Simulation summary

rev-vdW-DF2 predicts that the (110) surface of HfTa3WC5 (I4mm) (6.7 Å film) has a density of states within about 0.2 eV of the Fermi energy of 0.359 states/eV per atom.

DFT-r2SCAN gives antimony on the nickel site in H2NiC2N4 (Pnnm) (1-in-4 replacement) a unit-cell edge length a of 6.791 Å, a b of 8.593 Å, a c-axis length of 3.359 Å, a ⟨dNN⟩ (dopant site, 6-fold coordination) of 2.383 Å and a relative change in volume per atom of 8.082 %.